Simulation summary

Se on O's site in alpha-Al2O3 (R-3c) (charge +4, Se relaxed off the site, like an interstitial beside a vacancy, no free-carrier scattering, 1e20 defects/cm³) was studied in PBEsol (partly with r²SCAN force constants) + T-matrix and Boltzmann transport (remark: the same calculation in r2SCAN missed its lab check on dopants that give free carriers; the defect's scattering is probably a little low), where its mean phonon scattering rate at 2 THz due solely to defect-induced IFC changes equals 3.3 ns⁻¹, its mean phonon scattering rate at 3 THz due solely to defect-induced IFC changes equals 18 ns⁻¹, its mean phonon scattering rate at 4 THz due solely to defect-induced IFC changes equals 80 ns⁻¹, its mean phonon scattering rate at 6 THz due solely to defect-induced IFC changes equals 390 ns⁻¹, its mean phonon scattering rate at 8 THz due solely to defect-induced IFC changes equals 350 ns⁻¹ and its mean phonon scattering rate at 12 THz due solely to defect-induced IFC changes equals 300 ns⁻¹.
a Ga dangling bond (backed by three N) with Zn in place of the Ga near the interface of Si3N4 on the polar faces of Al0.25Ga0.75N (0.6 Å into the Al0.25Ga0.75N from interface 1, the metal face, (0001), of Al0.25Ga0.75N against Si3N4) was studied in HISS (remark: one site in one model; shallow levels aren't counted), where its charge state with the lowest formation energy at every Fermi level in the Al₀.₂₅Ga₀.₇₅N gap equals 0.00 e.
An O atom (bonded to 2 In and 2 Zn; 1.94 Å from the defect) at interstitial H (charge +1; as a hydroxyl; nearest metals Zn at 2.5 Å, Zn at 2.5 Å, Zn at 2.5 Å, In at 2.7 Å and In at 2.8 Å) in amorphous oxide of In and Zn in the atomic ratio 1:1 was studied in r2SCAN meta-GGA (remark: not checked against measurements; a learned potential made the glass; includes a lasting rearrangement of the glass; without the cell's charged background, about 0.2 eV higher per unit of positive charge; with the core hole its sign may differ), where its ΔE_B(O 1s, initial state) with respect to the pristine-film O average equals 0.29 eV and its defect-induced initial-state shift in the O 1s binding energy of the same atom equals 0.28 eV.
Within PBEsol on HSE06 geometries, Te(O) in monoclinic hafnium(IV) oxide (charge +1, spin 1/2, on the O site with 3 Hf at a mean 2.08 Å, about C1 symmetry, nucleus: O with 4 Hf at 2.17 to 2.26 Å, 2.85 Å from the atom with the most spin) (remark: this charge is never the stable one) is found to have an a_iso(¹⁷O) of -27.2 MHz, a ¹⁷O dipolar hyperfine coupling T (A∥ = a_iso + 2T) of -8.04 MHz, a ¹⁷O quadrupole coupling constant of -0.60 MHz and a N↑ − N↓ in the atom's Voronoi cell of 0.062 electrons.